Simulation summary

Compound, Space group, System, Method, Remark, Formation energy from the elements [eV atom⁻¹]
TaO₂At, Cmcm, -, r2SCAN+rVV10, -, -2.28
PbₓZn₁₋ₓS (x = 0.745), Fm-3m, random-alloy phase, r2SCAN+rVV10, "The cell didn't keep the structure that is given, since its atoms moved up to 0.9 Å from their sites, so its values are those of a distorted form", -0.65